First-principles data

Compound	Symmetry	Case	Theory	Result
cubic yttrium oxide	Ia-3	complex formed by the O self-interstitial and interstitial H, C1 geometry, q = -1	HSE06 at r²SCAN's lattice	d(H···O) from the defect H to the closest acceptor it faces 1.48 Å; O–H bond length at the defect 0.999 Å
rock salt magnesium oxide	-	complex formed by interstitial H and a Na-on-Mg substitution, charge 0, Cs symmetry, atom: the defect's H, with 1 O, 1 Na and 2 Mg as neighbours	DFT (r2SCAN)	H···O distance to the nearest acceptor that the O–H bond points toward 2.27 Å; O···O distance to the nearest acceptor that the O–H bond points toward 3.04 Å; angle at H between the donor O and the nearest acceptor (O) that the O-H group faces 136 °